Simulation summary

Ir2InO6 (P-31m), neutral N interstitial, 27-atom cell; r2SCAN meta-GGA; maximum atomic displacement in the host lattice: 0.956 angstrom